LaCr2As3 (space group P63/mmc)
functional: r2SCAN+rVV10
mean atomic volume: 20.1 Å³/atom

LiSiPS (space group #29)
functional: r²SCAN
mean atomic volume: 19.4 Å³/atom

Tl2MoO6 (space group #15)
functional: r²SCAN
mean atomic volume: 13.3 Å³/atom

SiBI7 (space group #146)
functional: r²SCAN
mean atomic volume: 45.8 Å³/atom

NbSn2Bi (space group #69)
functional: r2SCAN+rVV10
mean atomic volume: 26.5 Å³/atom

AuGaSiO5 (space group #12)
functional: r²SCAN
mean atomic volume: 12.8 Å³/atom

Y3CuAs2O2 (space group R3m)
functional: r2SCAN+rVV10
mean atomic volume: 18.1 Å³/atom

Mo4As3 (space group C2/m)
functional: r²SCAN
mean atomic volume: 15.9 Å³/atom

Ag2Cu2O2(SeO3) (space group P-1)
functional: r2SCAN+rVV10
mean atomic volume: 12.8 Å³/atom

SrFe4Si2P2 (space group #139)
functional: r²SCAN
mean atomic volume: 13.8 Å³/atom

tin monocarbide (space group #164)
functional: r2SCAN+rVV10
mean atomic volume: 23.1 Å³/atom

Sr2YMn2FeO9 (space group P3)
functional: r2SCAN+U
mean atomic volume: 11.2 Å³/atom

Y4Co5Ru (space group #5)
functional: r²SCAN
mean atomic volume: 18.3 Å³/atom

SrZnAl2S5 (space group I4/mcm)
functional: r²SCAN
mean atomic volume: 20.2 Å³/atom

Cd2CoO4 (space group #70)
functional: r²SCAN
mean atomic volume: 13.3 Å³/atom

Mo2Fe2IrPt2 (space group #139)
functional: r²SCAN
mean atomic volume: 14.3 Å³/atom